Calculated properties

We ran HSE06 on r²SCAN geometries on an O atom (bonded to 3 Ga; 2.88 Å from the defect) at interstitial H (charge -1; as H on metal; nearest metals Ga at 1.7 Å, In at 1.8 Å, Ga at 2.3 Å, In at 2.8 Å and Ga at 3.6 Å) in amorphous In-Ga oxide (In:Ga = 1:5) (remark: such values missed their lab check; a learned potential made the glass; usually not the lowest form at this charge) and found that its NQCC C_Q for ¹⁷O is 3.31 MHz. When an O atom (bonded to 4 Zn; 2.56 Å from the defect) at an O vacancy holding two H (charge 0; as two H on metals; the missing O was bonded to 1 Ga and 3 Zn; nearest metals Ga at 1.6 Å, Zn at 2.1 Å, Zn at 2.2 Å, Zn at 3.0 Å and Zn at 3.5 Å) in non-crystalline Ga-Zn oxide of metal composition Ga:Zn = 1:5 is calculated with HSE06 on r²SCAN geometries (remark: such values missed their lab check; a learned potential made the glass; includes a lasting rearrangement of the glass), the NQCC C_Q for ¹⁷O is -2.27 MHz. We ran r2SCAN meta-GGA on an O atom (bonded to 3 In; 2.86 Å from the defect) at interstitial H (charge -1; as H on metal; nearest metals In at 1.8 Å, In at 2.0 Å, In at 3.1 Å, In at 3.2 Å and In at 3.2 Å) in amorphous In2O3 (remark: such values missed their lab check; a learned potential made the glass; usually not the lowest form at this charge) and found that its NQCC C_Q for ¹⁷O is 5.55 MHz and its asymmetry ηQ of the quadrupole coupling tensor is 0.22. We ran HSE06 on r²SCAN geometries on an O atom (bonded to 2 Ga and 1 Zn; 3.53 Å from the defect) at interstitial H (charge -1; as H on metal; nearest metals Ga at 1.7 Å, Zn at 1.8 Å, Ga at 2.7 Å, Ga at 3.1 Å and In at 3.2 Å) in amorphous In-Ga-Zn oxide (In:Ga:Zn = 2:3:1) (remark: such values missed their lab check; a learned potential made the glass; usually not the lowest form at this charge) and found that its NQCC C_Q for ¹⁷O is 5.03 MHz. We ran r2SCAN meta-GGA on an O atom (bonded to 1 In and 2 Ga at 1.84 to 2.18 Å) in non-crystalline In-Ga oxide of metal composition In:Ga = 2:1 (melt-quench model no. 8, without defects) (remark: such values missed their lab check; a learned potential made the glass) and found that its NQCC C_Q for ¹⁷O is -3.84 MHz and its asymmetry ηQ of the quadrupole coupling tensor is 0.87. When an O atom (bonded to 2 Ga and 1 Zn; 2.77 Å from the defect) at an O vacancy holding two H (charge +2; as one H on metal and a hydroxyl; the missing O was bonded to 2 Ga and 2 Zn; nearest metals Ga at 1.9 Å, Zn at 1.9 Å, Ga at 2.4 Å, Zn at 2.5 Å and Zn at 3.3 Å) in non-crystalline Ga-Zn oxide of metal composition Ga:Zn = 2:1 is calculated with LAK on r²SCAN geometries (remark: such values missed their lab check; a learned potential made the glass), the NQCC C_Q for ¹⁷O is 5.14 MHz. We ran HSE06 on r²SCAN geometries on an O atom (neighbours Ga at 1.98 Å (which has 5 O), In at 2.15 Å (6 O), In at 2.17 Å (6 O), In at 2.25 Å (5 O); 2.03 Å from the defect) at an O vacancy holding one H (charge +1; as H on metal; the missing O was bonded to 2 In and 2 Ga; nearest metals Ga at 1.6 Å, In at 2.2 Å, In at 2.3 Å, Ga at 2.6 Å and Ga at 3.6 Å) in amorphous In-Ga oxide (In:Ga = 1:1) (remark: such values missed their lab check; a learned potential made the glass) and found that its NQCC C_Q for ¹⁷O is 2.89 MHz and its asymmetry ηQ of the quadrupole coupling tensor is 0.78. When an O atom (bonded to 3 Ga; 2.93 Å from the defect) at an O vacancy (charge +2; the missing O was bonded to 3 Ga; nearest metals Ga at 2.4 Å, Ga at 2.8 Å, Ga at 2.9 Å, Ga at 3.2 Å and Ga at 3.3 Å) in amorphous indium gallium zinc oxide with an atomic ratio of In:Ga:Zn = 1:4:1 is calculated with r2SCAN meta-GGA (remark: such values missed their lab check; a learned potential made the glass; includes a lasting rearrangement of the glass), the NQCC C_Q for ¹⁷O is 4.74 MHz and the asymmetry ηQ of the quadrupole coupling tensor is 0.39. We ran HSE06 on r²SCAN geometries on an O atom (bonded to 3 Ga at 1.85 to 1.96 Å) in non-crystalline Ga-Zn oxide of metal composition Ga:Zn = 5:1 (melt-quench model no. 6, without defects) (remark: such values missed their lab check; a learned potential made the glass) and found that its NQCC C_Q for ¹⁷O is 3.68 MHz. We ran HSE06 on r²SCAN geometries on an O atom (of a hydroxyl; neighbours Zn at 2.00 Å (which has 4 O), In at 2.32 Å (6 O), In at 2.46 Å (6 O); H at 0.969 Å; 0.97 Å from the defect) at an O vacancy holding two H (charge +2; as one H on metal and a hydroxyl; the missing O was bonded to 1 In and 2 Zn; nearest metals Zn at 1.7 Å, In at 2.1 Å, Zn at 2.5 Å, In at 3.4 Å and In at 3.5 Å) in non-crystalline In-Zn oxide of metal composition In:Zn = 2:1 (remark: such values missed their lab check; a learned potential made the glass) and found that its NQCC C_Q for ¹⁷O is -6.16 MHz and its asymmetry ηQ of the quadrupole coupling tensor is 0.44. We ran LAK on r²SCAN geometries on an O atom (bonded to 4 In; 3.15 Å from the defect) at an O vacancy holding two H (charge +2; as one H on metal and a hydroxyl; the missing O was bonded to 3 In and 1 Ga; nearest metals In at 2.1 Å, Ga at 2.2 Å, In at 2.2 Å, In at 2.5 Å and In at 3.4 Å) in non-crystalline In-Ga oxide of metal composition In:Ga = 3:1 (remark: such values missed their lab check; a learned potential made the glass; the sign means little, as η is near 1) and found that its NQCC C_Q for ¹⁷O is 2.21 MHz. We ran HSE06 on r²SCAN geometries on an O atom (bonded to 1 In and 2 Zn; 2.69 Å from the defect) at interstitial H (charge -1; as H on metal; nearest metals Zn at 1.7 Å, In at 2.2 Å, In at 2.4 Å, Zn at 3.1 Å and In at 3.1 Å) in non-crystalline In-Zn oxide of metal composition In:Zn = 5:1 (remark: such values missed their lab check; a learned potential made the glass; usually not the lowest form at this charge; includes a lasting rearrangement of the glass) and found that its NQCC C_Q for ¹⁷O is 3.39 MHz.